Calculated properties

| Formula | System | Theory | Remark | Infrared intensity (per cell, summed over both in-plane directions) [km/mol] |
|---|---|---|---|---|
| (101) surface of α-cristobalite SiO₂ with 4.9 Q³ silanols/nm² | band of the C-C stretch of CH3 bonded to C (the lower in wavenumber of 2 such; 2 modes per cell) at the reacting site after the step O-SiMe3* + [AlMe2(OiPr)]2 → O-Al2Me3(OiPr)2* + SiMe4 (earlier: SiMe3(NMe2) binds at O-H and loses NMe2 as HNMe2), in-plane cell area of 1.6 nm² | GGA-PBEsol | not checked against measurements; the product may have lower forms; rough, from few k-points | 150 |